[ωB97M(2)//PBE0-D3(BJ)] gas-phase reaction Cu(dmap)2 + HF → CuF(dmap) + Hdmap, dmap: 1-dimethylamino-2-propoxo (remark: not checked against measurements; the saddle lies below the separated products; the reactants first form a complex; the barrier from the reactants' complex may be much higher): single-step enthalpy barrier at 298 K from separated reactants = -52.4 kJ/mol